{"compound": "KZnP", "space_group": "P63/mmc", "method": "TASK", "computed electronic band gap [eV]": 2.28}
{"compound": "BrI3O4Sc4", "space_group": "Cm", "method": "r2SCAN+D3(BJ)", "me* [m_e]": 1.75}
{"compound": "ordered Cd0.25Zn0.75O", "space_group": "R-3m", "method": "WC", "remark": "doubtful", "directionally averaged hole effective mass (harmonic mean) [m_e]": 0.754}
{"compound": "AlAs2In3Sb2", "space_group": "Fmm2", "method": "hybrid DFT (HSE06)", "computed direct gap Eg,dir [eV]": 0.502}
{"compound": "BiIn2SbSn2", "space_group": "P-4m2", "method": "r2SCAN+rVV10+SOC", "average volume per atom [Å3/atom]": 32.4}
{"compound": "Ag2AuIn6Ni3", "space_group": "R-3", "method": "BEEF-vdW", "density of states N(E) averaged over approximately EF ± 0.4 eV [states/eV per atom]": 0.507, "enthalpy of mixing ΔH_mix from the P-3m1 end members NiAuIn2 and NiAgIn2 [meV per atom]": 1.415}
{"compound": "Cu5Ge", "space_group": "R32", "system": "+2.4% biaxial strain in the (0001) plane", "method": "DFT (LDA)", "average volume per atom [Å3/atom]": 11.9}
{"compound": "Ba2O6SnTi", "space_group": "Fm-3m", "method": "DFT-PBEsol", "computed electronic band gap [eV]": 2.98}
{"compound": "GaInMgO4", "space_group": "R3m", "method": "DFT (r2SCAN)", "crystal density [g cm⁻³]": 5.556, "mean NN distance [Å]": 1.986, "length of lattice vector a [Å]": 3.343, "lattice constant c [Å]": 25.28, "average distance from the Mg site to its 4 nearest neighbors [Å]": 1.980}
{"compound": "Na4Sb2Zn", "space_group": "R-3m", "method": "hybrid DFT (HSE06)", "me* [m_e]": 0.18}
{"compound": "P2ScZr", "space_group": "R-3m", "method": "DFT (r2SCAN)", "wavenumber of the lowest-lying optical phonon at the Brillouin zone centre (negative if imaginary) [cm^-1]": 172.6}
{"compound": "Sc3Ge", "space_group": "Pm-3m", "method": "DFT (r2SCAN)", "density of states N(E) averaged over approximately EF ± 0.2 eV [states/eV per atom]": 1.853, "mean Fermi speed [10⁵ m/s]": 2.072, "direction-averaged Drude plasma frequency [eV]": 3.855, "direction-averaged ρλ [10⁻¹⁶ Ω m²]": 9.100}
{"compound": "F4FeLi", "space_group": "Cmmm", "system": "uniaxially strained by +1.6% along [100]", "method": "r2SCANh", "maximum site-projected spin moment [Bohr magnetons]": 4.198, "strain energy [meV per atom]": 1.453, "uniaxial normal stress (compression negative) [GPa]": 2.662}
{"compound": "Be2Li3NaS4", "space_group": "Cm", "method": "DFT-PBEsol", "direction-averaged optical dielectric constant": 4.582, "orientationally averaged refractive index in the long-wavelength limit": 2.141}
{"compound": "CGaV2", "space_group": "R-3m", "method": "DFT-PBEsol", "wavenumber of the lowest-lying optical phonon at the Brillouin zone centre (negative if imaginary) [cm^-1]": 130.9, "basal-plane ρe-ph at room temperature [micro-ohm cm]": 20.11, "phonon-limited resistivity along the c axis at room temperature [micro-ohm cm]": 20.24, "λep": 0.329, "300 K electron mean free path [nm]": 6.425}
{"compound": "Ag2LaZn3", "space_group": "P6/mmm", "method": "DFT (r2SCAN)", "average volume per atom [Å3/atom]": 19.2}